DFT results

When the gas-phase abstraction Pt(MeCp)(CH3)3 + H → Pt(MeCp)(CH2)(CH3)2 + H2 is calculated with PBE0-D3(BJ)//ωB97X-D3(BJ) (remark: the same calculation in ωB97M-V missed its lab check on activation energies), the enthalpy of the doublet transition state relative to the separated reactants at 298 K is 13.5 kJ mol⁻¹.

We ran rev-vdW-DF2//PBE0-D3(BJ) on the gas-phase reaction AlH2Cp → AlHCp + H (remark: not checked against measurements) and found that its reaction enthalpy at 298 K is 321.6 kJ mol⁻¹.

We ran r2SCAN meta-GGA on Hf<sub>0.5</sub>Zr<sub>0.5</sub>O<sub>2</sub>:(Sc,Ta) in the polar Pca2₁ phase, on 12.5% and 12.5% of cation sites respectively (unstressed, disorder represented by a single Hf<sub>12</sub>Zr<sub>12</sub>Sc<sub>4</sub>Ta<sub>4</sub>O<sub>64</sub> quasirandom cell) (remark: not checked against measurements) and found that its Hill bulk modulus, B<sub>H</sub> is 199 GPa and its Hill-averaged shear modulus is 109 GPa.

We ran RPBE//rev-vdW-DF2 on the reaction NiCl2* + Al* → AlCl* + NiCl* on Al/Ni-terminated NiAl(110) (remark: a lower minimum lies just before the saddle) and found that its activation energy relative to the separately adsorbed reactants is 0.12 eV.